Computed values

- zircon-type hafnium silicate, Si-site B next to Hf-site Ti (B_Si–Ti_Hf), q = 0, S = 1/2, approximate Cs symmetry: HSE06 (remark: a lower, rearranged state exists) net spin on all the B atoms 0.00 electrons, net spin on all the Hf atoms -0.01 electrons, net spin on all the O atoms 1.04 electrons, net spin on all the Si atoms 0.00 electrons, net spin on all the Ti atoms -0.03 electrons